Computed values

Q: What does HSE06 on r2SCAN geometries give for an O atom (bonded to 2 In and 1 Ga; 3.52 Å from the defect) at interstitial H (charge -1; as H on metal; nearest metals In at 1.8 Å, Zn at 2.0 Å, In at 2.6 Å, Ga at 3.0 Å and Ga at 3.2 Å) in amorphous In-Ga-Zn oxide (In:Ga:Zn = 4:1:1) (remark: such values missed their lab check; a learned potential made the glass; usually not the lowest form at this charge)?
A: The oxygen-17 quadrupolar coupling C_Q is 5.73 MHz.

Task: estimate the HSE06 on r2SCAN geometries result for an O atom (bonded to 3 In and 1 Ga; 3.14 Å from the defect) at an O vacancy (charge 0; the missing O was bonded to 3 In and 1 Ga; nearest metals In at 1.7 Å, In at 2.0 Å, In at 2.4 Å, Ga at 2.4 Å and Ga at 3.4 Å) in indium gallium oxide (amorphous, 1 In per 1 Ga) (remark: such values missed their lab check; a learned potential made the glass; the sign means little, as η is near 1).
Answer: oxygen-17 quadrupolar coupling C_Q -3.57 MHz

Q: What does LAK on r2SCAN geometries give for an O atom (of a hydroxyl; neighbours Zn at 2.01 Å (which has 3 O), In at 2.12 Å (5 O), In at 2.62 Å (7 O); H at 0.993 Å; 0.99 Å from the defect) at an O vacancy holding two H (charge +2; as one H on metal and a hydroxyl; the missing O was bonded to 1 In and 3 Zn; nearest metals Zn at 1.9 Å, Zn at 2.0 Å, In at 2.2 Å, Zn at 2.2 Å and Zn at 2.8 Å) in indium zinc oxide (amorphous, 1 In per 2 Zn) (remark: such values missed their lab check; a learned potential made the glass; the sign means little, as η is near 1)?
A: The oxygen-17 quadrupolar coupling C_Q is -4.82 MHz and the η (EFG) is 0.96.

Q: What does r2SCAN give for an O atom (bonded to 1 Ga and 2 Zn; 3.81 Å from the defect) at an O vacancy holding one H (charge -1; as H on metal; the missing O was bonded to 2 In and 1 Ga; nearest metals Ga at 1.7 Å, In at 1.8 Å, In at 2.2 Å, Ga at 3.1 Å and Ga at 3.4 Å) in amorphous In-Ga-Zn oxide (In:Ga:Zn = 3:2:1) (remark: such values missed their lab check; a learned potential made the glass; it may ionize in a larger cell; metals trap two of the electrons, and in HSE06 such forms are almost never as stable as charge +1)?
A: The oxygen-17 quadrupolar coupling C_Q is 5.17 MHz and the η (EFG) is 0.51.

Task: estimate the HSE06 on r2SCAN geometries result for an O atom (neighbours In at 2.03 Å (which has 5 O), In at 2.07 Å (6 O), In at 2.14 Å (6 O); 3.11 Å from the defect) at an O vacancy with one H 4.2 Å away (charge +1; as H on metal; the missing O was bonded to 3 In and 1 Zn; the metals nearest to the vacant site are In at 2.0 Å, In at 2.3 Å, In at 2.5 Å, Zn at 2.6 Å and Zn at 2.6 Å) in amorphous In-Zn oxide (In:Zn = 1:1) (remark: such values missed their lab check; a learned potential made the glass).
Answer: oxygen-17 quadrupolar coupling C_Q 5.63 MHz and η (EFG) 0.53

Q: What does LAK on r2SCAN geometries give for an O atom (bonded to 3 Ga; 4.00 Å from the defect) at interstitial H (charge -1; as a hydroxyl; nearest metals Ga at 2.4 Å, Ga at 2.4 Å, Ga at 2.7 Å, Zn at 2.8 Å and Ga at 3.1 Å) in amorphous Ga-Zn oxide (Ga:Zn = 2:1) (remark: such values missed their lab check; a learned potential made the glass; metals trap two of the electrons; includes a lasting rearrangement of the glass)?
A: The oxygen-17 quadrupolar coupling C_Q is 5.54 MHz.

Task: estimate the r2SCAN result for an O atom (bonded to 2 Ga and 1 Zn; 3.91 Å from the defect) at an O vacancy (charge 0; the missing O was bonded to 2 In, 1 Ga and 1 Zn; nearest metals Zn at 1.6 Å, Ga at 1.7 Å, In at 2.4 Å, In at 2.6 Å and In at 3.5 Å) in amorphous In-Ga-Zn oxide (In:Ga:Zn = 2:3:1) (remark: such values missed their lab check; a learned potential made the glass).
Answer: oxygen-17 quadrupolar coupling C_Q 4.15 MHz and η (EFG) 0.77

Q: What does r2SCAN give for an O atom (bonded to 2 In and 1 Ga; 2.78 Å from the defect) at an O vacancy holding one H (charge -1; as H on metal; the missing O was bonded to 2 In and 1 Ga; nearest metals Ga at 1.6 Å, In at 2.4 Å, In at 2.5 Å, Ga at 3.2 Å and Ga at 3.4 Å) in indium gallium oxide (amorphous, 1 In per 2 Ga) (remark: such values missed their lab check; a learned potential made the glass; metals trap two of the electrons, and in HSE06 such forms are almost never as stable as charge +1; includes a lasting rearrangement of the glass)?
A: The oxygen-17 quadrupolar coupling C_Q is 5.43 MHz and the η (EFG) is 0.36.

Task: estimate the HSE06 on r2SCAN geometries result for an O atom (bonded to 1 In, 1 Ga and 2 Zn at 1.83 to 2.32 Å) in amorphous In-Ga-Zn-O (In:Ga:Zn = 2:1:2) (non-defective cell, melt-quench realization 7) (remark: such values missed their lab check; a learned potential made the glass).
Answer: oxygen-17 quadrupolar coupling C_Q -4.07 MHz

Q: What does HSE06 on r2SCAN geometries give for an O atom (bonded to 4 Zn at 1.90 to 2.03 Å) in amorphous Ga-Zn oxide (Ga:Zn = 1:5) (defect-free, quenched sample 4) (remark: such values missed their lab check; a learned potential made the glass)?
A: The oxygen-17 quadrupolar coupling C_Q is 2.41 MHz.

Q: What does LAK on r2SCAN geometries give for an O atom (bonded to 1 Ga and 2 Zn; 3.31 Å from the defect) at an O vacancy holding one H (charge +1; as H on metal; the missing O was bonded to 1 Ga and 2 Zn; nearest metals Ga at 1.8 Å, Zn at 1.9 Å, Zn at 2.6 Å, Zn at 3.4 Å and Ga at 3.4 Å) in gallium zinc oxide (amorphous, 1 Ga per 2 Zn) (remark: such values missed their lab check; a learned potential made the glass)?
A: The oxygen-17 quadrupolar coupling C_Q is 4.47 MHz.

Task: estimate the HSE06 on r2SCAN geometries result for an O atom (bonded to 2 In and 2 Zn at 1.97 to 2.15 Å) in amorphous In-Ga-Zn-O (In:Ga:Zn = 5:1:3) (non-defective cell, melt-quench realization 6) (remark: such values missed their lab check; a learned potential made the glass).
Answer: oxygen-17 quadrupolar coupling C_Q 3.82 MHz

Task: estimate the LAK on r2SCAN geometries result for an O atom (bonded to 1 In and 3 Zn; 3.65 Å from the defect) at interstitial H (charge -1; as a hydroxyl; nearest metals Zn at 2.1 Å, Zn at 2.3 Å, Zn at 2.4 Å, In at 2.5 Å and In at 2.7 Å) in amorphous In-Ga-Zn-O (In:Ga:Zn = 2:1:3) (remark: such values missed their lab check; a learned potential made the glass; the structure isn't a minimum in HSE06; metals trap two of the electrons, and in HSE06 such forms are almost never as stable as charge +1; includes a lasting rearrangement of the glass).
Answer: oxygen-17 quadrupolar coupling C_Q -1.94 MHz

Task: estimate the HSE06 on r2SCAN geometries result for an O atom (bonded to 1 In and 2 Ga; 3.44 Å from the defect) at interstitial H (charge +1; as a hydroxyl; nearest metals Ga at 2.3 Å, In at 2.8 Å, Ga at 3.0 Å, Zn at 3.1 Å and Ga at 3.2 Å) in amorphous In-Ga-Zn-O (In:Ga:Zn = 1:4:1) (remark: such values missed their lab check; a learned potential made the glass; includes a lasting rearrangement of the glass).
Answer: oxygen-17 quadrupolar coupling C_Q 5.49 MHz

Task: estimate the r2SCAN result for an O atom (bonded to 2 In and 2 Zn; 2.42 Å from the defect) at an O vacancy with one H 2.7 Å away (charge -1; as H on metal; the missing O was bonded to 1 In, 1 Ga and 1 Zn; the metals nearest to the vacant site are In at 1.3 Å, Ga at 1.6 Å, Zn at 2.7 Å, In at 3.1 Å and Ga at 3.4 Å) in non-crystalline InGaZnO4 formed by cooling at 270 kelvin per picosecond (remark: such values missed their lab check; a learned potential made the glass; metals trap two of the electrons, and in HSE06 such forms are almost never as stable as charge +1).
Answer: oxygen-17 quadrupolar coupling C_Q 1.89 MHz and η (EFG) 0.51

Q: What does r2SCAN give for an O atom (bonded to 3 In and 1 Ga; 2.97 Å from the defect) at interstitial H (charge +1; as a hydroxyl; nearest metals In at 2.5 Å, In at 2.6 Å, In at 2.7 Å, In at 2.7 Å and Ga at 3.2 Å) in indium gallium oxide (amorphous, 2 In per 1 Ga) (remark: such values missed their lab check; a learned potential made the glass)?
A: The oxygen-17 quadrupolar coupling C_Q is 2.74 MHz and the η (EFG) is 0.44.